compound  space group  system  theory  remark  result  measured
Al6AgCa  P4/mmm, tetragonal  neutral Al vacancy (5-fold site), 32-atom host supercell  r²SCAN  -  mean outward shift of the defect site's first shell of neighbours -0.191 Å; largest shift of a host atom 0.198 Å  -
Zn3Se2Te  P3m1  neutral Cu interstitial, 24-atom cell, from the pure elements  HSE06  doubtful: it includes the strain energy of another functional's geometry  formation energy 2.54 eV  -
Tl3Cs2Cl5  C2/m, monoclinic  (010) slab, d_slab = 4.6 Å  r²SCAN  -  ionization energy 5.41 eV  -
α-V2Cu3O8  -  -  PBEsol  doubtful: the cells may be in different spin or electronic states, so their differences needn't come from the stated change  spin polarisation near the Fermi level -37.26 %; largest spin moment on one atom 0.505 μB  -
BiCuCa  Pnma, orthorhombic  (010) slab, d_slab = 11.5 Å  HISS  -  theoretical smallest direct gap 0.416 eV  -
Zr2Sn3Se10  C2/m  -  rVV10  doubtful: it relaxed to a cell whose proportions differ from the given one's by over 8%  theoretical widest gap near the Fermi level 0.281 eV; theoretical gap between filled and empty levels 0.281 eV  -
NbRbCs2OF5  I4mm, tetragonal  (100) slab, d_slab = 13.3 Å  HISS  doubtful: the average over energy may be far from the value at the Fermi level itself, and can even change the other way  density of states within about 0.2 eV of the Fermi level 0.572 states/eV per atom  -
Bi2GaIn  C2/m, monoclinic  -  PBEsol  -  lattice constant a 6.850 Å; lattice constant b 5.440 Å; lattice constant c 11.69 Å; density 9.206 g/cm³; mean distance to the nearest neighbour 2.870 Å; β of the conventional cell 93.49 °  -
monoclinic NaSbS2  C2/c  (001) surface, 5.7 Å film  HSE06  -  ionization energy 5.53 eV  -
Zn4MgSe5  I-4, tetragonal  -  r²SCAN+D4+SOC  -  theoretical smallest direct gap 1.960 eV  -
InB3P2As2  Amm2  -  r²SCAN  -  lattice constant a 3.512 Å; lattice constant b 7.169 Å; lattice constant c 10.29 Å  -
CuAu5Mg4  P4/mmm, tetragonal  Mn at the Mg position (14-fold site), Mn doping level: 25%  HSE06  -  density of states within about 0.4 eV of the Fermi level 0.252 states/eV per atom; spin polarisation near the Fermi level -5.84 %; net spin moment of the cell 4.667 μB; largest spin moment on one atom 4.503 μB  -
CuNi2IrSc4  R-3m, rhombohedral  -  TASK  -  density of states within about 0.4 eV of the Fermi level 0.517 states/eV per atom  -
ZnPS3  P-1, triclinic  2D sheet, thickness of 2 layers  r²SCAN+D3(BJ)  -  electron affinity 3.28 eV  -
GaIn2Sc2N5  R-3m, rhombohedral  neutral N vacancy (next to 6 In), 30-atom host supercell  r²SCAN  -  mean outward shift of the defect site's first shell of neighbours -0.012 Å; largest shift of a host atom 0.020 Å  -
β-SnLi  -  -  r²SCAN  -  lattice constant a 4.433 Å; lattice constant c 25.72 Å  a = 4.387, c = 25.511 Å (β)
MgCaSe2  Amm2, orthorhombic  -  BLYP  doubtful: it includes the strain energy of another functional's geometry  formation energy -1.76 eV per atom  -
Sn3Si5  I-42m, tetragonal  neutral Sn vacancy (site 2 of 2), 40-atom host supercell  HSE06  -  theoretical widest gap near the Fermi level 0.408 eV; theoretical gap between filled and empty levels 0.000 eV  -
AgNaO  Cmme, orthorhombic  neutral Ag self-interstitial, 24-atom cell, μi = μi(pure element)  r²SCAN  -  formation energy 3.03 eV  -
InMg7  Fm-3m, cubic  Pb at the In position, 1 out of 8  optB88-vdW  doubtful: it includes the strain energy of another functional's geometry  substitution energy 0.11 eV  -
Zr7Te  Fm-3m, cubic  neutral H interstitial defect, 32-atom host supercell  BEEF-vdW  -  density of states within about 0.4 eV of the Fermi level 1.177 states/eV per atom  -
LaVOSe2  C2/m  Mn substituting for V (12-fold site), 1 in 6  PBEsol+DMFT  -  largest lasting moment of a d shell in the paramagnet 4.385 μB; largest instantaneous moment of a d shell 4.450 μB  -
AgZn2Ga  R3m  (11-20) surface, 5.8 Å film  HSE06  doubtful  work function 4.21 eV  -
PdTe2  P-3m1  Ga substituting for Pd, 1 in 9  HSE06  -  substitution energy 0.89 eV  -